Calculated properties

According to G₀W₀@r²SCAN, ScNi2SbO6 in R3 has a G0W0/r2SCAN lowest spin-allowed direct bandgap of 3.94 eV, a splitting between majority- and minority-spin conduction band minima in r²SCAN-based G0W0 of 0.00 eV, a QP gap Eg from r2SCAN-based G0W0 of 3.92 eV and a spin splitting ΔE_VBM (G₀W₀/r²SCAN) of 0.00 eV.